Simulation summary

Compound  System  Theory  Remark  Forward barrier [eV]  Reverse barrier [eV]
V_O near the Al₂O₃/Ge(001) interface  0.4 Å into the amorphous Al2O3 from interface 1, the upper (001) face of Ge against Al2O3, total charge 0, reaction: among the atoms of the O vacancy + H2, a step that breaks Ge-H, Ge-H and Al-O and forms Ge-H, Ge-H, Ge-O, O-Al, Al-O and Al-H  r2SCAN+rVV10  one path at one site in one model; a more direct path may be much lower; not checked against measurements  1.13  0.72